Calculated properties

[r2SCAN meta-GGA] NiAg11Sn4 [Pmm2], In substituting for Ag (site 1 of 7), 1 in 22: density of states N(E) averaged over approximately EF ± 0.4 eV = 0.328 states/eV per atom
[OFR2] ZrTa2Ir2Ga2 [R-3m]: density of states N(E) averaged over approximately EF ± 0.2 eV = 0.296 states/eV per atom
[r²SCAN+D4] Hg2MgTe4Zn [R3m, #160]: hole effective mass (harmonic mean over directions) = 0.104 mₑ
[HISS] BaCuBi [I41md], (110) surface, 8.3 Å film (remark: doubtful: it includes the strain energy of another functional's geometry): surface energy = 0.51 J/m^2